Simulation summary

compound	space group	theory	percent change in lattice parameter a per 1% change in volume	relative change in lattice constant b (%) for a volume expansion of 1%	percent c-axis strain at 1% volumetric strain
BaCu₂O₃	Cmmm, orthorhombic	DFT-r2SCAN	0.20	0.11	0.69